First-principles data

Task: estimate the WC result for B6NP5 (Pmm2).
Answer: mean electron effective mass 0.41 m_e

Task: estimate the r2SCAN result for CO2 (P6222).
Answer: mean electron effective mass 1.23 m_e

Q: What does PBEsol give for RbAuC2 (P42/mmc)?
A: The mean electron effective mass is 0.31 m_e.

Task: estimate the LDA result for BaHfN2O8 (P-3m1).
Answer: mean electron effective mass 0.71 m_e

Q: What does r²SCAN+rVV10 give for CrSiO3 (Pmma) (in the unit cell of ZnSiO3)?
A: The mean electron effective mass is 0.55 m_e.

Q: What does HSE06 give for ScPO4 (Cmcm)?
A: The mean electron effective mass is 1.22 m_e.

Task: estimate the r2SCAN result for CaOF (C2/m) (+2.4% biaxial strain parallel to (001)).
Answer: mean electron effective mass 1.29 m_e

Experiment gives unstrained SiC (phase not stated) an electron mass of 0.6 m_e.
Q: What does r2SCAN give for 21H-SiC (P3m1) (ε_biax = +2% in the (0001) plane, all other strains zero)?
A: The mean electron effective mass is 0.46 m_e.

Task: estimate the r²SCAN+D3(BJ) result for SbAs3Se6 (P21/m) (+1.6% uniaxial strain along [100], other dimensions held).
Answer: mean electron effective mass 0.24 m_e

Q: What does LDA give for CaIn2Te4 (I422)?
A: The mean electron effective mass is 0.21 m_e.

Q: What does HSE06 give for GdOH (R-3m)?
A: The mean electron effective mass is 0.68 m_e.

Q: What does PBEsol give for W4Se5S3 (Cm) (remark: doubtful)?
A: The mean electron effective mass is 0.49 m_e.

Q: What does HSE06 give for Al3GaSe6 (Cm) (-1.5% biaxial strain parallel to (001)) (remark: doubtful)?
A: The mean electron effective mass is 0.39 m_e.

Task: estimate the AM05 result for Mg2AsN3 (Cmc21).
Answer: mean electron effective mass 0.27 m_e

Task: estimate the r²SCAN+rVV10 result for Cs2H2Te (C2/c) (+2% biaxial strain parallel to (010)).
Answer: mean electron effective mass 0.59 m_e

Q: What does MS-B86bl give for C4H3BrN2 (P21/c) (at a pressure of 3 GPa)?
A: The mean electron effective mass is 3.15 m_e.

Experimentally, BP (zincblende, F-43m) has an electron mass of 0.67 m_e (300 K).
Task: estimate the HSE06 result for BP (P42/mnm).
Answer: mean electron effective mass 0.34 m_e

Task: estimate the HSE06+D3 result for C2H3As (Cmc21) (remark: doubtful).
Answer: mean electron effective mass 1.46 m_e

Q: What does r²SCAN+rVV10 give for Rb2KNF6 (Fm-3m)?
A: The mean electron effective mass is 1.92 m_e.

When Kr (solid, Fm-3m) at ambient pressure is measured, the electron mass is 0.5 m_e (from Wannier series of methyl iodide impurity, impurity absorption spectra).
Task: estimate the rVV10 result for Kr (Fm-3m) (at a pressure of 2 GPa).
Answer: mean electron effective mass 0.37 m_e

Task: estimate the r2SCAN result for K2CuAuCl6 (I4/mmm) (remark: doubtful: the gap is so narrow that the bands may be inverted).
Answer: mean electron effective mass 0.17 m_e

Task: estimate the r2SCAN result for MnZnF4 (Pnc2) (remark: not the ground state).
Answer: mean electron effective mass 0.47 m_e

Q: What does LDA give for Cs2Rb2Mg4Sb3As (I4mm)?
A: The mean electron effective mass is 0.30 m_e.

Q: What does HSEsol give for CSe2 (P42/mnm) (+0.75% shear deformation between [110] and [001])?
A: The mean electron effective mass is 1.20 m_e.